DFT results

Calculations on V-substituted ZnO (P63mc, Zn-site dopant fraction 6.25%, dopant concentration 2.6×10²¹ cm⁻³) (periodic dopants in charge state q = 0, undoped lattice parameters from r2SCAN, w/o SOC) with LAK on r2SCAN geometries (remark: not checked against measurements) yield a mean energy of the lowest minority-spin V d level in the conduction band above the valence band edge of 4.33 eV, a bottom of the lowest minority-spin V d level in the conduction band, above the valence band edge of 4.07 eV, an E_top − E_VBM of the lowest minority-spin V d resonance in the conduction band of 4.47 eV, an occupancy of the lowest V d level in the conduction band, minority spin of 0.0 % and a V site-projected fraction of the lowest minority-channel V d-like CB state of 56 %.